DFT results

At the hybrid DFT (HSE06) level, a (0001)-oriented surface of molybdenum diselenide (space group P6̄m2) (terminated by Se over Mo, from the bulk band edges) shows a VBM depth below vacuum of 5.6 eV.

According to hybrid DFT (HSE06), a (112̄3)-oriented surface of huntite-type holmium aluminum borate (terminated by 3 O over B, from the bulk band edges) (remark: 4f levels left out) has a VBM depth below vacuum of 8.5 eV.

At the DFT (r2SCAN) level, a (101̄0)-oriented surface of ZrGa₂Ba₃O₈ (space group P3̄m1) (terminated by BaGaO₂ over 2 O, from the bulk band edges) shows a VBM depth below vacuum of 4.8 eV.

According to r²SCAN+rVV10, the (110) surface of AgInTeSe (space group Cc) (ending in Ag over Te, from the bulk band edges) has a VBM depth below vacuum of 5.2 eV.